Calculated properties

HSE06 on r2SCAN geometries predicts that an O atom (bonded to 1 In, 1 Ga and 1 Zn; 2.70 Å from the defect) at an O vacancy (charge +2; the missing O was bonded to 2 In, 1 Ga and 1 Zn; nearest metals Ga at 2.2 Å, In at 2.3 Å, In at 2.6 Å, Zn at 3.7 Å and Zn at 3.7 Å) in amorphous InGaZnO4 of low density (5.53 g/cm³) (remark: such values missed their lab check; a learned potential made the glass; includes a lasting rearrangement of the glass) has a ¹⁷O NMR quadrupolar coupling parameter C_Q of 5.70 MHz.